Computed values

Compound  Symmetry  Case  Method  Result
Cu2ZnGeTe4  I-4  P substituting for Ge, 1 in 4  DFT-HSE06  computed gap between filled and empty levels 0.000 eV
LiNbO3-type MgTiO3  R3c, rhombohedral  point defect Er_Mg, 1 of 8 replaced  DFT-HSE06  computed gap between filled and empty levels 0.449 eV; net spin moment of the cell 2 μB; largest spin moment on one atom 2.472 μB
Ti2VO6  P4_2/mnm, tetragonal  neutral point defect Ti_V, cell size N_atoms = 36  DFT-HSE06  computed gap between filled and empty levels 2.230 eV; net spin moment of the cell 3 μB; largest spin moment on one atom 0.843 μB
BaLaNiBiO6  Cm, monoclinic  neutral point defect Vac_Ba, cell size N_atoms = 40  SCAN+rVV10  computed gap between filled and empty levels 0.000 eV
beta-HgS  -  -  r2SCAN+rVV10  computed gap between filled and empty levels 0.000 eV
InGaZnO4  R3m, rhombohedral  point defect Li_In, 1 of 4 replaced  DFT-HSE06  computed gap between filled and empty levels 1.903 eV; net spin moment of the cell 2 μB; largest spin moment on one atom 0.625 μB
Sr3Cr2O8  C2  -  HSE12s  computed gap between filled and empty levels 2.939 eV; largest spin moment on one atom 1.007 μB
TiSn2PtS8  P-3m1, trigonal  point defect Bi_Sn, 1 of 6 replaced  SG4  computed gap between filled and empty levels 0.000 eV
cubic Cu3N  -  point defect Rh_Cu, 1 of 24 replaced  DFT-PBEsol  computed gap between filled and empty levels 0.000 eV
Sb2Se3  P2_1/m, monoclinic  point defect Br_Se (site 3 of 3), 1 of 24 replaced  r2SCAN-L  computed gap between filled and empty levels 0.000 eV
MgTl2Cl4  C2/m, monoclinic  point defect O_Cl (2-fold site), 12.5% O doping  BLYP  computed gap between filled and empty levels 0.537 eV
ordered SnS0.75Se1.25  P3m1, trigonal  point defect I_Se (site 2 of 5), 1 of 15 replaced  HSE06+D3(BJ)  computed gap between filled and empty levels 0.000 eV
stannite-type Cu2ZnGeSe4  -  -  TM  computed gap between filled and empty levels 0.000 eV
In8P4As3Sb  P3m1, trigonal  point defect Se_As (site 3 of 3), 1 of 9 replaced  DFT-HSE06  computed gap between filled and empty levels 0.000 eV
Fr2NaRhF6  Fm-3m, cubic  point defect S_F, 1 of 18 replaced  HISS  computed gap between filled and empty levels 0.000 eV
Cd2Hg2SeTe3  Amm2, orthorhombic  neutral point defect Se_Hg, cell size N_atoms = 32  DFT (LDA)  computed gap between filled and empty levels 0.156 eV